Calculated properties

HSE06 predicts that Cs2CaMgAs2 in P-4m2 has an elastic stiffness constant C33 of 25.37 GPa, an elastic stiffness constant C44 of 9.80 GPa, a Hill-averaged Poisson ratio of 0.232, a longitudinal wave velocity of the polycrystalline aggregate of 3.165 km/s, a transverse elastic wave velocity in the polycrystal of 1.869 km/s and a ΘD (elastic) of 190.0 K. HSE06 predicts that SnTi3CGe3 in P3m1 has a volume per atom of 18.4 A^3/atom.